According to Tersoff (force field), SiGe5 [I-4m2] (remark: without LO-TO splitting) has a highest optical phonon frequency at Γ of 433 cm⁻¹.